We ran GGA-PBEsol on Cu2ClF (space group #123) and found that its density of states within about 0.2 eV of the Fermi level is 0.137 states/eV per atom, its elastic constant C11 is 76.10 GPa, its elastic constant C12 is 67.16 GPa, its elastic constant C13 is 77.25 GPa, its elastic constant C33 is 189.8 GPa and its elastic constant C44 is -0.63 GPa. When Mo2RuCoSi2 (space group #47) (+2.4% biaxial strain parallel to (001), zero out-of-plane strain) is calculated with BLYP, the density of states within about 0.2 eV of the Fermi level is 0.706 states/eV per atom. When CaY2CrO6 (space group #148) (under biaxial strain of -1% in the (0001) plane) is calculated with AM05, the density of states within about 0.2 eV of the Fermi level is 0.562 states/eV per atom, the spin polarisation near the Fermi level is 100 % and the largest spin moment on one atom is 1.905 μB. We ran rVV10 on HfTiN2 (space group P-6m2) and found that its density of states within about 0.2 eV of the Fermi level is 0.283 states/eV per atom. When TiRu (space group #221) (keeping the ZrRu lattice) is calculated with GGA-PBE, the density of states within about 0.2 eV of the Fermi level is 0.287 states/eV per atom, the mean Fermi velocity is 5.663 10⁵ m/s, the shear modulus (Hill average) is 62.47 GPa, the Young's modulus (Hill average) is 151.6 GPa, the elastic constant C11 is 222.7 GPa and the elastic constant C12 is 20.75 GPa. We ran GGA-PBE on Mo3FeN4 (space group P2/m) (-1.5% uniaxial strain along [010]) and found that its density of states within about 0.2 eV of the Fermi level is 0.592 states/eV per atom, its spin polarisation near the Fermi level is 0.06 %, its largest spin moment on one atom is 2.623 μB, its energy relative to the unstrained cell is 2.939 meV/atom and its uniaxial stress, positive in tension is -6.324 GPa. We ran GGA-PBEsol on NiSe (space group #225) and found that its density of states within about 0.2 eV of the Fermi level is 0.721 states/eV per atom and its mean Fermi velocity is 7.077 10⁵ m/s. When L11 PtCu (space group R-3m) (+2% uniaxial strain along [0001]) is calculated with optB86b-vdW, the density of states within about 0.2 eV of the Fermi level is 0.422 states/eV per atom and the mean Fermi velocity is 7.587 10⁵ m/s. When NbS2 (space group #186) is calculated with PBE+D3(BJ), the density of states within about 0.2 eV of the Fermi level is 0.558 states/eV per atom. When LuCoGa5 (space group P4/mmm) is calculated with r²SCAN, the density of states within about 0.2 eV of the Fermi level is 0.252 states/eV per atom. We ran GGA-PBE on Ta3W2C5 (space group #139) (at 4 GPa) and found that its density of states within about 0.2 eV of the Fermi level is 0.342 states/eV per atom. We ran GGA-PBE on VTiCN (space group R3m) (-1.5% uniaxial strain along [0001]) and found that its density of states within about 0.2 eV of the Fermi level is 0.407 states/eV per atom and its mean Fermi velocity is 4.535 10⁵ m/s. We ran GGA-PBE on InSbO2Se2 (space group #65) and found that its density of states within about 0.2 eV of the Fermi level is 0.370 states/eV per atom. We ran rev-vdW-DF2 on NbWSe3Te (space group P3m1) (+1% uniaxial strain along [1-100]) and found that its density of states within about 0.2 eV of the Fermi level is 0.540 states/eV per atom, its energy relative to the unstrained cell is 0.866 meV/atom and its uniaxial stress, positive in tension is 1.374 GPa. We ran r²SCAN on Mo2Co (space group #225) (remark: not the ground state) and found that its density of states within about 0.2 eV of the Fermi level is 0.962 states/eV per atom, its mean Fermi velocity is 4.263 10⁵ m/s and its spin polarisation near the Fermi level is -14.81 %. We ran r²SCAN on Sc2PdO3S (space group #187) and found that its density of states within about 0.2 eV of the Fermi level is 0.472 states/eV per atom. When D022 TaAl3 (space group I4/mmm) is calculated with GGA-PBEsol, the density of states within about 0.2 eV of the Fermi level is 0.156 states/eV per atom and the mean Fermi velocity is 3.462 10⁵ m/s. We ran GGA-PBEsol on HfMoB4 (space group #47) and found that its density of states within about 0.2 eV of the Fermi level is 0.356 states/eV per atom. We ran GGA-PBE on Sn3Si (space group P3m1) (-2.25% uniaxial strain along [0001]) and found that its density of states within about 0.2 eV of the Fermi level is 0.085 states/eV per atom, its energy relative to the unstrained cell is 4.770 meV/atom and its uniaxial stress, positive in tension is -2.116 GPa. When Pd6AlBBi (space group #174) (-3.6% uniaxial strain parallel to [0001]) is calculated with LDA, the density of states within about 0.2 eV of the Fermi level is 0.325 states/eV per atom. When rock-salt TaC (space group #225) is calculated with GGA-PBE, the density of states within about 0.2 eV of the Fermi level is 0.320 states/eV per atom and the mean Fermi velocity is 9.473 10⁵ m/s. When Pb3Ge7 (space group #8) is calculated with rev-vdW-DF2, the density of states within about 0.2 eV of the Fermi level is 0.130 states/eV per atom. When Ta2PbSiGe4 (space group #111) is calculated with GGA-PBEsol, the density of states within about 0.2 eV of the Fermi level is 0.680 states/eV per atom. When anti-CdI2-type Ag2F is calculated with GGA-PBE, the density of states within about 0.2 eV of the Fermi level is 0.128 states/eV per atom.